[r2SCAN+rVV10] ordered ScP0.5As0.5 [#123], Se_As center, 1 in 8: density of states within about 0.4 eV of the Fermi level = 0.137 states/eV per atom
[r2SCAN+rVV10] PtCu5Ni [P1]: density of states within about 0.4 eV of the Fermi level = 0.507 states/eV per atom
[r2SCAN meta-GGA] ordered La2FeAl0.5Ga0.5C [#139]: density of states within about 0.4 eV of the Fermi level = 0.738 states/eV per atom, spin polarisation near the Fermi level = -1.99 %, shear modulus (Hill average) = 34.84 GPa, Young's modulus (Hill average) = 86.37 GPa, largest spin moment on one atom = 2.040 μB, Poisson's ratio (Hill average) = 0.239
[r2SCAN meta-GGA] V2MnCo9 [#123], Fe_Co center (site 1 of 4), 11.1% Fe (remark: doubtful): density of states within about 0.4 eV of the Fermi level = 0.886 states/eV per atom, spin polarisation near the Fermi level = -55.52 %, net spin moment of the cell = 13.03 μB, largest spin moment on one atom = 3.195 μB
[r2SCAN meta-GGA] Y2Pt(001) [#62], 17.4 Å film: density of states within about 0.4 eV of the Fermi level = 0.905 states/eV per atom
[GGA-PBEsol] Ba2As [#139], P_As center, 1 in 10: density of states within about 0.4 eV of the Fermi level = 0.639 states/eV per atom
[OFR2] cubic perovskite BaMoO3, Ti_Ba center, 1 in 8 (remark: doubtful: the cell's symmetry or starting geometry may have kept it from a lower structure): density of states within about 0.4 eV of the Fermi level = 0.489 states/eV per atom, net spin moment of the cell = 0.000 μB, largest spin moment on one atom = 0.000 μB
[HSE06 hybrid DFT] MnFeAl4 [#123]: density of states within about 0.4 eV of the Fermi level = 0.076 states/eV per atom, spin polarisation near the Fermi level = -84.18 %, largest spin moment on one atom = 1.514 μB
[GAM] Nb2Ir6AlSi3 [#107]: density of states within about 0.4 eV of the Fermi level = 0.539 states/eV per atom
[SOGGA] Ca2La2Ru [#123], V_Ca⁰ center (12-fold site), 30-atom cell: density of states within about 0.4 eV of the Fermi level = 1.006 states/eV per atom
[r2SCAN meta-GGA] In4GaAs3N2 [#12]: density of states within about 0.4 eV of the Fermi level = 0.313 states/eV per atom
[rMS-RPBEl] TiNi4Al5 [#123], Zn_Ni center (site 2 of 2), 1 in 16: density of states within about 0.4 eV of the Fermi level = 0.462 states/eV per atom